Computed values

Formula & Space group & Functional & Energy of mixing from ScVO4 and YVO4 in the I41/a structure [meV/atom] \\
\hline
YScV2O8 & I-4 & LDA & 11.77 \\